Mo3S4 on a β-Ga2O3(-201) substrate was studied in r2SCAN, where its interface energy equals 1.64 J/m².

Within r2SCAN, WSi2 on a Ga2AsSb(001) substrate is found to have an interface energy of 1.74 J/m².

TaPd3 on a GaSb(110) substrate was studied in r2SCAN, where its interface energy equals 0.05 J/m².

Within r2SCAN, YIn3 on Ge(110) is found to have an interface energy of 0.41 J/m².

Within r2SCAN, YAg on an InGaAs2(001) substrate is found to have an interface energy of -1.57 J/m².

Within r2SCAN, WSi2 on a N-terminated diamond(001) substrate is found to have an interface energy of 4.52 J/m².

Dy on a ZnSe(110) substrate was studied in r2SCAN, where its interface energy equals -4.34 J/m².

Within r2SCAN, TiRu on a SiGe(001) substrate is found to have an interface energy of 1.05 J/m².

PdCu on InGaP2(001) was studied in r2SCAN, where its interface energy equals -0.06 J/m².

Within r2SCAN, YCu2 on a N-terminated diamond(001) substrate is found to have an interface energy of 1.59 J/m².

YPt2 on a Ge(001) substrate was studied in r2SCAN, where its interface energy equals 0.31 J/m².

Within r2SCAN, Y3Si5 on an InAlAs2(110) substrate is found to have an interface energy of -0.09 J/m².

Ti2N on a β-Ga2O3(100) substrate was studied in r2SCAN, where its interface energy equals -1.78 J/m².

NiB on a 4H-SiC(000-1) substrate was studied in r2SCAN, where its interface energy equals 1.45 J/m².

ScRh3 on an InAs(001) substrate was studied in r2SCAN, where its interface energy equals 0.01 J/m².

Within r2SCAN, NbAl3 on a 4H-SiC(000-1) substrate is found to have an interface energy of 1.76 J/m².